Simulation summary

At the PBEsol level, neutral Co on the Ga site (Co_{Ga}) in ordered TiCoNiGa0.5Al0.5 (space group P-4m2, No. 115) (32-site supercell) shows a DOS near E_F (about ±0.4 eV) of 0.891 states/eV per atom, a spin polarisation in the vicinity of the Fermi level of -10.89 %, a net μ_spin per cell of 5.729 Bohr magnetons and a largest atomic spin magnetic moment of 1.312 Bohr magnetons.
According to SG4, substitutional Ag on the Au site (Ag_{Au}) (14-fold site) in Au4ScCa3 (space group P4/mmm, No. 123) (on 1 of 16 sublattice sites) has a DOS near E_F (about ±0.4 eV) of 0.606 states/eV per atom.
At the PBEsol level, Ca4PbBa3Te8 (space group I4/mmm, No. 139) shows a ΔE_mix vs. P4/mmm BaCaTe2 and P4/mmm PbCaTe2 of 6.590 meV atom⁻¹ and a hole effective mass m_h* harmonically averaged over directions of 0.375 m_e.
According to SG4, GaNaK2H6 (space group Fm-3m, No. 225) has a hole effective mass m_h* harmonically averaged over directions of 0.723 m_e, a VRH shear modulus G of 21.95 GPa, a modulus of elasticity (Hill average) of 52.22 GPa, a single-crystal elastic constant C11 of 54.61 GPa, a single-crystal elastic constant C12 of 14.74 GPa and a single-crystal elastic constant C44 of 23.41 GPa.
According to r2SCAN, Pb substituting for Ag in RbAgZnSe2 (space group C2/m) (1 in 6) has a cell length a of 6.015 Å, a cell parameter along the b axis of 14.09 Å, a c-axis length of 6.830 Å, a mean dopant-site bond length (CN = 2) of 3.013 Å and a volumetric strain based on volume per atom of 3.084 %.
At the HISS level, Ni3Mg2B (space group R-3m, No. 166) shows a DOS near E_F (about ±0.4 eV) of 0.290 states/eV per atom.
At the r2SCAN level, a neutral Hf vacancy defect (v_{Hf}) in Pt2HfMgSb2 (space group Fdd2, No. 43) (relative to the pure elements, supercell of 24 atoms) shows an energy of formation of 3.3 eV.
At the PBEsol level, Mn2FeCa4C5 (space group C2/m, No. 12) shows a bulk modulus K of 80 GPa.
According to HSE06, PtRhLa2P2 (space group P3m1, No. 156) has a DOS near E_F (about ±0.4 eV) of 0.287 states/eV per atom.
According to HISS, the (110) surface of Fe4Rh5Zn (space group P4/mmm) (8.4 Å film) has a work function φ of 4.3 eV.
At the r2SCAN level, MgCuP (space group P-62m) shows an atomic volume of 15 Å³/atom.
At the r2SCAN level, the Ag4LaMg5 (101) surface (space group P4/mmm, No. 123) (9.7 Å thick layer) shows a mean NN distance of 2.860 Å, an extent of the slab's atomic coordinates along the surface normal of 8.949 Å and a minimum atomic pair distance r_min of 2.749 Å.
At the PBEsol level, Zn2Ag7Ca3 (space group R-3m, No. 166) shows an enthalpy of formation of -0.3 eV per atom.
At the LDA level, the (100) surface of AlHfNbO6 (space group P42nm) (9.3 Å film) (remark: doubtful: it includes the strain energy of another functional's geometry) shows a γ_surf of 1.5 J/m^2.
According to PBEsol, the lithium oxide (101) surface (space group P4_2/mnm, No. 136) (10.0 Å thick layer) has an E_vac − E_CBM of 1.1 eV.
According to N12, AgPdS4 (space group P2/c, No. 13) has a theoretical band gap of 0.0 eV.